DFT results

transition-state theory on optB88-vdW//r2SCAN+rVV10 gives tricarbonyl(trimethylenemethane)ruthenium adsorbed on 4H-SiC(0001), with one OH on each top Si atom (0.98 nm² cell, gas at 10 Pa) (remark: not checked against measurements; on the hexagonally stacked one of this polytype's two terraces) a log10 of the equilibrium fractional coverage by the intact molecule at 250 °C, ignoring reactions of -8.2.

r²SCAN gives interstitial Na atom at an intrinsic stacking fault (ISF) on (111) in cubic gallium antimonide [F-43m] (net charge +1 e) (remark: not checked against measurements) a minimum segregation energy over sites in the planar fault, for the side of the polar fault on which the defect has the lower energy, negative if bound to the fault of -0.241 eV.

ωB97M-V//PBE0-D3(BJ) gives the gas-phase reaction Al(EtCp)(CH3)2 → Al(EtCp)(CH3) + CH3 (remark: not checked against measurements) a reaction enthalpy at 298 K of 334.2 kJ/mol.

transition-state theory on optB88-vdW//r2SCAN+rVV10 gives the reaction Hf(OiPr)4 → C12H27HfO4* + H* (by C-H scission; Hf(OiPr)4 = tetraisopropoxohafnium) at a full inhibitor layer of butanethiol (bound by BuSH → C4H9S* + ½ H2; 6.1 per nm²) on bare Cu(111) (1.48 nm² cell, gas at 10 Pa) (remark: not checked against measurements; a surface atom is drawn up, over an unknown barrier; from a constrained structure, not a true saddle; with estimated vibrations) an Arrhenius activation energy for reaction from the adsorbed state (250 °C) of 3.35 eV, a log10 of the surface reaction rate constant relative to the adsorbed state, k in s⁻¹, T = 250 °C of -20.3 and a base-10 logarithm of the reactive sticking coefficient, 250 °C of -31.4.

a mean-field microkinetic model on RPBE//rev-vdW-DF2 (worse than guessing on published processes) predicts that thermal ALD of molybdenum films on Mo(110) from MoF6, with B2H6 as the second reactant (doses: 10 Pa for 2 s then 100 Pa for 10 s, with 5 s purges) (remark: this model missed its lab check) has a lower bound of the atomic layer deposition temperature window, scanned over 50–400 °C of 250 °C and an ALD process window, max. temperature (50–400 °C scanned) of 400 °C.

r2SCAN-D4//ωB97X-D3(BJ) gives the gas-phase dissociative ionization e⁻ + Si(O)MeF → SiMeF + O⁺ + 2 e⁻ (remark: not checked against measurements) a 0 K thermochemical threshold energy of 20.08 eV.

GGA-PBEsol gives a missing Ir atom in the fcc Ir(100) surface (bulk-truncated surface, enlarged supercell with 175 sites) (remark: the same calculation in r2SCAN missed its lab check on pure metals' adatoms) a barrier height for migration of 1.49 eV.

RPBE//rev-vdW-DF2 gives the reaction Ru(C6H6)(chd)* + O* → Ru(cyclo[CCHCHCHCHCH])(chd)* + OH* on Ru(0001) precovered with 5.0 O per nm² (1.59 nm² cell, chd: 1,3-cyclohexadiene) (remark: the barrier may be too high, as the path starts above the reactants' lowest state; a lower path, on which other bonds change too, may exist) an activation energy relative to the separately adsorbed reactants of 1.42 eV.

RPBE//r2SCAN+rVV10 predicts that the etch step (*Si)SiF3 + HCl(g) → *SiH + SiClF3(g) (HCl breaking the last Si-Si back bond; once the site has reacted with 2 F2) on F-terminated Si(111) (one F per surface Si atom) (1.15 nm² slab model) (remark: r2SCAN+rVV10 missed its lab check on barriers; a lower path may exist; an adsorbed atom starts beneath the surface; may include the relief of strain in an etched pit; other bonds change too) has an E_a,rev (from adsorbed products) of 3.18 eV.

RPBE//rev-vdW-DF2 predicts that CH3CH* decomposition to CH3* and CH* over the Si-terminated (210) facet of HfSi (lattice parameters ordered b < c < a) has an E_a from the adsorbed reactant of 1.50 eV.

r²SCAN predicts that orthorhombic YPt2Si [Pnma] (DFT structure at the r2SCAN level, a axis longest and c shortest) has a ⟨v_F⟩ of 4.01 ×10⁵ m/s.

r²SCAN predicts that an In atom (bonded to 6 O; to 5 O without the defect; 3.48 Å from the defect) at interstitial H (charge +1; as a hydroxyl; nearest metals Zn at 2.5 Å, In at 2.6 Å, In at 2.7 Å, In at 3.1 Å and Ga at 3.2 Å) in non-crystalline In–Ga–Zn oxide with [In]:[Ga]:[Zn] = 5:1:6 (remark: such values missed their lab check, which had only other elements; a learned potential made the glass) has an indium-115 quadrupolar coupling C_Q of -306 MHz and a quadrupolar asymmetry of 0.48.